With HSE06 ΔSCF on r²SCAN+rVV10 geometries, we obtain for a Pt atom (bonded to 8 C) of intact adsorbed Pt(MeCp)Me3 on hydroxylated m-ZrO2(-111) at a bridging OH coverage of 4.5 nm⁻² (coverage 0.75 per nm²) (remark: not checked against measurements; less sure for a transition metal in a compound) a core-level Pt 4f7/2 binding-energy shift (relative to Pt bonded to 8 C in gaseous Pt(MeCp)Me3) of -0.61 eV.
Calculations on a Pt atom (bonded to 4 C, and to Ta of the surface) of intact adsorbed Pt(MeCp)Me3 on clean, distorted cubic TaN(100) surface (coverage 0.65 per nm²) with r²SCAN ΔSCF on r²SCAN+rVV10 geometries (remark: not checked against measurements; the thin slab distorts; the surface is metastable, as it has a lower form; partly dissociated, with a bond stretched by over 18%; the slab is probably too thin, so it may be 0.4 eV off; less sure for a transition metal in a compound) yield a core-level Pt 4f7/2 binding-energy shift (relative to Pt bonded to 8 C in gaseous Pt(MeCp)Me3, after adding the adsorbate-free surface's work function) of -2.60 eV, an initial-state part of the Pt 4f7/2 shift (relative to Pt bonded to 8 C in gaseous Pt(MeCp)Me3, after adding the adsorbate-free surface's work function) of -0.43 eV and a final-state (screening) part of the Pt 4f7/2 shift (relative to Pt bonded to 8 C in gaseous Pt(MeCp)Me3, after adding the adsorbate-free surface's work function) of -2.17 eV.
With HSE06 ΔSCF on r²SCAN+rVV10 geometries, we obtain for a Pt atom (bonded to 4 C, and to As of the surface) of intact adsorbed Pt(MeCp)Me3 on clean GaAs(110) (coverage 0.74 per nm²) (remark: not checked against measurements; partly dissociated, with a bond stretched by over 18%; less sure for a transition metal in a compound) a core-level Pt 4f7/2 binding-energy shift (relative to Pt bonded to 8 C in gaseous Pt(MeCp)Me3) of -0.67 eV.